First-principles data

* (100) silicon with a 2×1 dimer reconstruction and every dimer atom singly Cl-terminated, etch step (*Si)2SiCl2 + HF(g) → (*Si)SiCl2F + *SiH (HF breaking the Si-Si back bond; once the site has reacted with 1 Cl2), 1.18 nm² cell: HSE06-D3(BJ)//r2SCAN+rVV10 with a CCSD(T) cluster correction (remark: not checked against measurements; includes the strain of a crowded layer) reactant adsorption energy (negative if bound) -0.13 eV, reaction energy from separated reactants to product -1.79 eV
* low-cristobalite SiO2(101) with 4.9 single silanol groups per square nanometre, reaction O-HfCl3* + H2O2 → O-HfCl2(OOH)* + HCl (co-reactant's ligand exchange; following O-H* + HfCl4 → O-HfCl3* + HCl; the grafted Hf is bonded to one O and one OH of the surface), 1.63 nm² cell: ωB97M-V//r2SCAN+rVV10 (remark: not checked against measurements) adsorption energy before reaction (negative if bound) -0.95 eV, energy change on going from the separated reactants to the separated products 0.05 eV, reaction energy for the lowest-energy site found, between separated reactants and separated products -0.02 eV, energy change from separated reactants to products still adsorbed on the surface 0.04 eV, desorption energy of the gaseous product 0.01 eV